Computed values

Formula & Symmetry & Theory & Density ρ [g cm⁻³] & Formation energy with respect to competing phases [meV/atom] & Atomisation energy per atom [eV atom⁻¹] \\
\hline
KAg2SbS4 & I-42m & r2SCAN meta-GGA & 4.13 & -1 & 3.11 \\